DFT results

r²SCAN+rVV10 predicts that a slab model of the orthorhombic Pca21 ZrO$_{2}$ (010) surface (free-standing, 6 cation layers) (polar along c, 1 × (2 N in place of 3 O) on each face of the 27 Å² cell) (remark: not checked against measurements; the k-mesh can miss a band edge) has an E$_{vac}$ − E$_{VBM}$ averaged over both surfaces of 5.33 eV, an electron affinity averaged over both surfaces of 2.63 eV and a calculated band gap (counting any surface states) of 2.70 eV. HSE06 on r²SCAN+rVV10 geometries predicts that a free-standing (001) slab of tetragonal (P42/nmc) HfO$_{2}$ with 2 cation layers (hkl in the 3.6 × 3.6 × 5.2 Å cell setting, 2 H$_{2}$O/25 Å² adsorbed on each face) (remark: not checked against measurements; the film left that phase as it relaxed, and what it became depends on the search; sensitive to the arrangement of H; the k-mesh can miss a band edge) has an E$_{vac}$ − E$_{VBM}$ averaged over both surfaces of 6.38 eV, an electron affinity averaged over both surfaces of 0.75 eV and a calculated band gap (counting any surface states) of 5.63 eV. r²SCAN+rVV10 predicts that a free-standing (111) film of 3 cation layers cut from monoclinic (P21/c) Hf0.5Zr0.5O2 (Hf and Zr in alternate planes, in-plane lattice relaxed, with areas as cut, bare) (remark: the same calculation in HSE06 missed its lab check; the k-mesh can miss a band edge) has an ionisation potential from the bulk valence band maximum averaged over the two faces of 7.29 eV.